Calculated properties

r2SCAN run on (01-12) rhombohedral intermetallic Rb5InPb8 surface (space group R-3m), outermost layer RbPb, subsurface Rb finished: mean in-plane tensile surface stress = 0.1 N/m
r2SCAN run on (10-10) hexagonal Zr5Sb3P surface (space group P63/mcm), outermost layer Sb, subsurface Zr finished: mean in-plane tensile surface stress = 2.8 N/m
r2SCAN run on (01-12) rhombohedral intermetallic Hf2RhAl3 surface (space group R-3m), outermost layer a half-occupied layer of Al, subsurface Hf finished: mean in-plane tensile surface stress = 2.2 N/m
r2SCAN+rVV10 run on (001) monoclinic intermetallic Ca2ScHfBi4 surface (space group P2/m), outermost layer a half-occupied layer of Ca, subsurface 2 Bi finished: mean in-plane tensile surface stress = 0.2 N/m
r2SCAN run on hexagonal zirconium germanide (Zr5Ge3) (space group P63/mcm), (0001) surface, outermost layer a half-occupied layer of Zr, subsurface Zr3Ge3 finished: mean in-plane tensile surface stress = 1.9 N/m
r2SCAN run on orthorhombic Ba2P2O7 (barium pyrophosphate) (space group Pnma), (011) surface, outermost layer a half-occupied layer of Ba, subsurface O finished: mean in-plane tensile surface stress = 0.2 N/m
r2SCAN run on orthorhombic calcium copper rhodium oxide (CaCuRhO4) (space group Imma), (110) surface, outermost layer a half-occupied layer of Ca, subsurface 2 O finished: mean in-plane tensile surface stress = 0.7 N/m
r2SCAN run on Pt4B (space group R-3m), (0001) surface, ending in 2 Pt over B finished: mean in-plane tensile surface stress = 5.3 N/m
r2SCAN run on triclinic Ag2W2O7 (silver ditungstate) (space group P-1), (011) surface, outermost layer Ag, subsurface O finished: mean in-plane tensile surface stress = -0.3 N/m
r2SCAN+rVV10 run on (110) chalcopyrite silver indium selenide surface, outermost layer AgInSe2, subsurface AgInSe2 finished: mean in-plane tensile surface stress = 0.6 N/m
r2SCAN run on (100) tetragonal intermetallic Y2Ni2In surface (space group P4/mbm), outermost layer Y, subsurface Ni finished: mean in-plane tensile surface stress = 0.9 N/m
r2SCAN run on orthorhombic scandium aluminum germanide (ScAlGe) (space group Cmcm), (010) surface, outermost layer a half-occupied layer of Al, subsurface Ge finished: mean in-plane tensile surface stress = 0.6 N/m
r2SCAN run on tetragonal lanthanum silver silicide (LaAg2Si2) (space group I4/mmm), (101) surface, outermost layer a half-occupied layer of La, subsurface Ag finished: mean in-plane tensile surface stress = 0.7 N/m
r2SCAN+rVV10 run on monoclinic magnesium mercury telluride (Mg2HgTe3) (space group Cc), (010) surface, outermost layer MgHgTe2, subsurface Mg2Te2 finished: mean in-plane tensile surface stress = 0.2 N/m
r2SCAN+rVV10 run on (11-20) rhombohedral ordered Mg0.5Hg0.5Te surface (space group R3m), outermost layer MgHgTe2, subsurface MgHgTe2 finished: mean in-plane tensile surface stress = 0.3 N/m
r2SCAN run on (010) ε-AuSn2 surface, outermost layer Sn, subsurface Au finished: mean in-plane tensile surface stress = 0.7 N/m